Simulation summary

HSE06 predicts that a (10-10) thin film of Hf<sub>2</sub>Ni<sub>4</sub>ZnIn intermetallic (roughly 7 Å in thickness, outermost Ni sites occupied by Co) has a WF of 4.19 eV.